Calculated properties

1. GaB$_{2}$P$_{2}$Sb (No. 156): revTPSS formation energy from the elements 0.08 eV per atom
2. dimolybdenum carbide (No. 162): GGA-PBEsol electron-phonon resistivity at 300 K 41.0 μΩ cm [experimental value: Mo2C (hexagonal, P63/mmc): resistivity 71 μΩ cm]
3. NiCoB$_{2}$ (No. 38), under 4 GPa pressure: r2SCAN+rVV10 calculated band gap 0.00 eV
4. LaRhP (I41md): HISS+SOC calculated band gap 0.00 eV [experimental value: band gap 0 eV (a metal, no gap)]
5. Ti3C2Ta (P63/mmc): SevenNet-0 (machine-learned potential) lowest optical-branch frequency at the BZ center (negative for an imaginary mode) 29.33 cm-1
6. Zn$_{2}$Cd$_{3}$S$_{4}$Se (No. 160), -1.5% uniaxial deformation along [11$\bar{2}$0]: LDA calculated direct band gap 0.733 eV
7. GaIn$_{2}$BAs$_{4}$ (No. 25): r²SCAN formation energy from the elements -0.15 eV per atom
8. BiSeO (No. 139), -1% uniaxial deformation along [001]: GGA-PBEsol E$_{strained}$ − E$_{unstrained}$ 0.704 meV atom⁻¹, σ (uniaxial, tension positive) -0.983 GPa